An N atom (in C12H29HfN3; bonded to 2 C and Hf; N-C 1.38 to 1.46 Å, N-Hf 2.10 Å) of the adsorbed product of the step O-Hf(NEt2)3* + H → O-Hf(NEt2)2(NEtCHMe)* + H2 (earlier: Hf(NEt2)4 binds at O-H and loses NEt2 as HNEt2) on α-cristobalite SiO2(101) with 4.9 single silanols per nm² (coverage 0.61 per nm²) was studied in PBEsol ΔSCF on r2SCAN+rVV10 geometries (remark: not checked against measurements; the product may have lower forms), where its core-level N 1s binding-energy shift (relative to N bonded to 2 C and Hf in gaseous Hf(NEt2)4) equals 0.92 eV.